Calculated properties

Within rev-vdW-DF2, MoH2Cp2 adsorbed on Mo(110) precovered with 11.4 H per nm² (supercell area of 1.75 nm²) (remark: an adsorbed state may be short-lived) is found to have a shortest adsorbate-surface Mo-Mo bond length of 2.60 angstrom, a d(C_ads–Mo_surf), shortest of 2.16 angstrom, a d(H_ads–Mo_surf), shortest of 1.92 angstrom, a d_max(Mo-C) within the adsorbate of 2.52 angstrom, a longest carbon-carbon bond length in the adsorbate of 1.51 angstrom and a d_max(Mo-H) within the adsorbate of 1.85 angstrom.
Mo(HF)NF4 adsorbed on Mo/N-terminated β-Mo2N(001) was studied in rev-vdW-DF2 (remark: some starts fell apart, so it may be short-lived), where its shortest adsorbate-surface Mo-Mo bond length equals 2.53 angstrom, its d(F_ads–Mo_surf), shortest equals 2.13 angstrom, its d(N_ads–Mo_surf), shortest equals 2.02 angstrom, its d_max(Mo-F) within the adsorbate equals 2.33 angstrom, its r(F–H) within the adsorbate equals 0.96 angstrom and its r(Mo–N) within the adsorbate equals 2.02 angstrom.